Computed values

According to r2SCAN+rVV10 with independent particles and HSE06's gap, AgLi3Te4 (Pnma, #62) has an electronic contribution to the relative permittivity at the independent-particle level of 9.11, a spread in the absorption edge across light polarizations of 0.18 eV, a maximum theoretical power conversion efficiency (PCE) of a solar absorber layer 30 nm thick of 12.4 % and an absorption coefficient at 589 nm of 7.30 per μm.

According to r2SCAN, SrTe (P63/mmc, #194) has a net magnetization of 0.00 μB per atom.